Calculated properties

DD-PBE0 on HSE06 geometries predicts that Si on C's site next to interstitial C in C (Fd-3m) (charge +1, spin 1/2, about Cs symmetry, nucleus: C with 4 C at 1.51 to 1.55 Å, 2.3 Å from the atom with the most spin, mean of 2 alike) has a carbon-13 contact hyperfine coupling of 30.4 MHz, a b(¹³C) (where A∥ = a + 2b) of 4.51 MHz and a spin-up minus spin-down electron count in the atom's Voronoi cell of 0.034 electrons.
RPBE//rev-vdW-DF2 gives the reaction RhCl3* → RhCl2* + Cl* on Rh(111) precovered with 9.9 Si per nm² (1.01 nm² cell) an apparent activation barrier, referenced to the gas-phase reactant of -5.12 eV.
rev-vdW-DF2 on r²SCAN+rVV10 geometries gives one carbon atom on free-standing monolayer hexagonal BN with a four-atom pore made by removing one B and its three neighbours (at the penetration transition state) (remark: bonds of the sheet break open; the top is no saddle, but the path's highest minimum) a total magnetic moment μ_tot (spin contribution) of 2 Bohr magnetons.
DFT-PBEsol gives the band of the bend of OH bonded to two Al and Hf (the higher in wavenumber of 2 such; 2 modes per cell) at the reacting site after the step O-H* + HfBr4 → O-HfBr3* + HBr on hydroxylated α-Al2O3(0001) surface with 15.3 bridging OH groups per nm² (1.4 nm² surface cell) (remark: not checked against measurements; the product may have lower forms) an IR intensity per cell with the field normal to the surface of 110 km/mol.
r²SCAN+rVV10 predicts that the reaction ZnEt2 → ZnEt* + Et* (dissociative adsorption) on bare monoclinic WO3(001) (1.08 nm² cell) (remark: crowded by its periodic images) has a zero-point vibrational energy (ZPVE) correction to the adsorption energy of the reactant before it reacts of 0.02 eV.
DFT-HSE06 predicts that the point defect Ir_Ge in tetragonal GeO2 (charge 0, spin 1/2, about D2h symmetry, nucleus: Ge with 6 O at 1.86 to 1.91 Å, 3.46 Å from the atom with the most spin, mean of 4 alike) has a CQ(⁷³Ge) of 17.5 MHz, an electric field gradient asymmetry parameter of 0.66, a spin-up minus spin-down electron count in the atom's Voronoi cell of -0.001 electrons, a s-orbital spin population in the atom's PAW sphere of -0.001 electrons and a p-projected spin magnetization within the atom's PAW sphere of -0.001 electrons.
binary-encounter-Bethe (BEB) theory on Hartree-Fock orbitals with an ωB97M-V threshold gives gaseous As(OEt)3 (name: triethoxyarsine) (remark: this method missed its lab check) a peak total electron-impact ionisation cross-section of 23.1 Å².
DFT-r2SCAN predicts that the Y_La–V_O center in hexagonal La2O3 (No. 164) (charge q = 0, host site O (CN 6, d(O–La) = 2.73 Å)) (remark: such values missed their lab check) has an initial-state O 1s BE shift vs. the perfect crystal (avg. of 2 atoms, 4.2 Å from defect center) of -0.01 eV and an initial-state O 1s BE shift vs. pristine bulk (one atom, 6.5 Å from defect center) of 0.05 eV.
rev-vdW-DF2 predicts that the band of the Si-O stretch of O bonded to Hf and Si (mixed with the Si-O stretch of OH bonded to Si; the higher in wavenumber of 2 such; one mode per cell) at the reacting site after the step O-H* + O-Hf(C5H5)(NMe2)2* → (O)2Hf(C5H5)(NMe2)* + HNMe2 (earlier: HfCp(NMe2)3 binds at O-H and loses NMe2 as HNMe2) on amorphous SiO2 with 4.1 OH/nm² (1.5 nm² surface cell) (remark: one small patch, and a learned potential made the glass; the product may have lower forms) has an average length of the stretching bonds of 1.630 Å.
r²SCAN molecular dynamics gives the recoil ejection of H from the surface of HF-modified H-Si(110) (originally one H on each top Si, 0.8 HF/nm² added) (H atom 1.14 Å below the topmost atom, with 1 H-Si bond to the surface, 4.007 eV recoil along the outward surface normal, 1.25 nm² cell, 0 K, single trajectory) a normal translational energy En of H at time 1.98 fs of 3.51 eV, a normal translational energy En of H at time 4.24 fs of 2.19 eV, a normal translational energy En of H at time 7.33 fs of 0.84 eV, a normal translational energy En of H at time 12.41 fs of 0.31 eV, a normal translational energy En of H at time 20.51 fs of 0.15 eV and a normal translational energy En of H at time 31.01 fs of 0.08 eV.
RPBE//rev-vdW-DF2 gives Mo(CO)6* dissociation into Mo(CO)5* and CO* on O-precovered Mo(321) (10.8 O/nm²) (supercell area of 1.67 nm²) (remark: the layer rearranges into a higher form than its reference, and a lower one may exist; the clean surface was searched harder than the layer; it binds differently on the clean surface) an ETS(covered) − ETS(clean), both relative to the gas phase of 5.27 eV.
PW6B95-D3(BJ)//ωB97X-D3(BJ) predicts that the gas-phase ligand-exchange reaction IrH3F3 + BH3 → IrH4F2 + BH2F (remark: not checked against measurements; a species has a lower, rearranged form; strong spin-orbit coupling is left out; a species is a high-lying quartet, not what would really form) has a ΔHr(T = 298 K) of -159.0 kJ/mol.
DFT-PBEsol predicts that fluorine migration along a Σ5 [001](310) symmetric tilt grain boundary of bcc-W (remark: the same calculation in r2SCAN missed its lab check) has a ΔE_seg (reference: most stable solute site in bulk W, negative = segregation favored) of -2.77 eV.
harmonic transition-state theory on RPBE//rev-vdW-DF2 gives the reaction RhCl3* + H* → RhCl2* + HCl* on Si-terminated MnP-type RhSi(011) (axes b < a < c) precovered with 15.2 H per nm² (1.58 nm² cell) (remark: an adsorbed state may be short-lived; the barrier may be too low, as DFT didn't follow the whole path; a lower path may have been missed; may be too fast, as any rise to the separated fragments isn't counted) a base-10 logarithm of the per-site forward rate constant in s⁻¹ at 200 °C and unit coverages of 2.9, a base-10 logarithm of the per-site forward rate constant in s⁻¹ at 300 °C and unit coverages of 4.9 and a base-10 logarithm of the per-site forward rate constant in s⁻¹ at 400 °C and unit coverages of 6.3.
DFT-HSE06 predicts that the Mg_Hf–S_O center in monoclinic HfO2 (No. 14) (charge -1, spin 1/2, on the O site with 3 Hf at a mean 2.08 Å, about C1 symmetry, nucleus: O with 3 Hf at 2.08 to 2.14 Å, 3.0 Å from the atom with the most spin) (remark: this charge is never the stable one) has an isotropic ¹⁷O HFCC of -7.67 MHz, a ¹⁷O dipolar hyperfine coupling T (A∥ = a_iso + 2T) of -4.15 MHz, a ¹⁷O quadrupole coupling constant of 1.75 MHz, an electric field gradient asymmetry parameter of 0.68, a spin-up minus spin-down electron count in the atom's Voronoi cell of 0.029 electrons and a s-orbital spin population in the atom's PAW sphere of 0.001 electrons.
TASK on r²SCAN geometries gives Ge-doped AlSb (F-43m, 5.4×10²⁰ cm⁻³, 3.12% of Sb sites substituted) (periodic dopant array, charge state q = 0, cell fixed to the undoped r2SCAN+rVV10 lattice, no SOC) (remark: not checked against measurements) a Fermi velocity relative to that of the undoped band, corrected for supercell zone folding of 0.99, a Fermi-surface spectral weight of the unfolded band of 97 %, a Ge contribution to the band at the Fermi level of 4.5 % and a projected weight of the undoped band on the atom to be replaced, at the Fermi surface of 2.7 %.